Computed values

At the scalar-relativistic r2SCAN level, the Ca + Pd system (two neutral atoms in free space) (lowest-energy electronic solution found, classical scattering integral over the repulsive part of the pair potential, energy as E_CM) (remark: not checked against measurements) shows a momentum-transfer cross section (at 100 eV) of 3.85 Å², a momentum-transfer cross section (at 300 eV) of 2.42 Å², a momentum-transfer cross section (at 1000 eV) of 1.34 Å² and a momentum-transfer cross section (at 3000 eV) of 0.673 Å². According to scalar-relativistic ωB97M-V, the Li + Ba system (two neutral atoms in free space) (lowest-energy electronic solution found, classical scattering integral over the repulsive part of the pair potential, energy as E_CM) (remark: not checked against measurements) has a momentum-transfer cross section (at 100 eV) of 2.54 Å², a momentum-transfer cross section (at 300 eV) of 1.28 Å², a momentum-transfer cross section (at 1000 eV) of 0.531 Å² and a momentum-transfer cross section (at 3000 eV) of 0.209 Å². At the scalar-relativistic LDA level, the K + Ru system (two neutral atoms in free space) (lowest-energy electronic solution found, classical scattering integral over the repulsive part of the pair potential, energy as E_CM) (remark: not checked against measurements) shows a momentum-transfer cross section (at 100 eV) of 3.80 Å², a momentum-transfer cross section (at 300 eV) of 2.38 Å², a momentum-transfer cross section (at 1000 eV) of 1.29 Å² and a momentum-transfer cross section (at 3000 eV) of 0.636 Å². According to scalar-relativistic PBE0, the S + I system (two neutral atoms in free space) (lowest-energy electronic solution found, classical scattering integral over the repulsive part of the pair potential, energy as E_CM) (remark: not checked against measurements) has a momentum-transfer cross section (at 100 eV) of 4.60 Å², a momentum-transfer cross section (at 300 eV) of 2.71 Å², a momentum-transfer cross section (at 1000 eV) of 1.36 Å² and a momentum-transfer cross section (at 3000 eV) of 0.650 Å². According to scalar-relativistic CCSD(T), the Cl + Pd system (two neutral atoms in free space) (lowest-energy electronic solution found, classical scattering integral over the repulsive part of the pair potential, energy as E_CM) (remark: not checked against measurements) has a momentum-transfer cross section (at 100 eV) of 3.74 Å², a momentum-transfer cross section (at 300 eV) of 2.36 Å², a momentum-transfer cross section (at 1000 eV) of 1.27 Å² and a momentum-transfer cross section (at 3000 eV) of 0.618 Å². At the scalar-relativistic MP2 level, the N + Ni system (two neutral atoms in free space) (lowest-energy electronic solution found, classical scattering integral over the repulsive part of the pair potential, energy as E_CM) (remark: not checked against measurements; far from CCSD(T), as second order isn't enough) shows a momentum-transfer cross section (at 100 eV) of 1.89 Å², a momentum-transfer cross section (at 300 eV) of 1.11 Å², a momentum-transfer cross section (at 1000 eV) of 0.558 Å² and a momentum-transfer cross section (at 3000 eV) of 0.237 Å². According to scalar-relativistic ωB97M-V, an isolated pair of neutral F and Ni atoms (lowest electronic state found, classical scattering by the repulsive part of the potential, by centre-of-mass energy) (remark: not checked against measurements) has a momentum-transfer cross section (at 100 eV) of 2.25 Å², a momentum-transfer cross section (at 300 eV) of 1.29 Å², a momentum-transfer cross section (at 1000 eV) of 0.633 Å² and a momentum-transfer cross section (at 3000 eV) of 0.290 Å². At the scalar-relativistic CCSD(T) level, the Sr + Pd system (two neutral atoms in free space) (lowest-energy electronic solution found, classical scattering integral over the repulsive part of the pair potential, energy as E_CM) (remark: not checked against measurements) shows a momentum-transfer cross section (at 100 eV) of 4.63 Å² and a momentum-transfer cross section (at 300 eV) of 3.04 Å².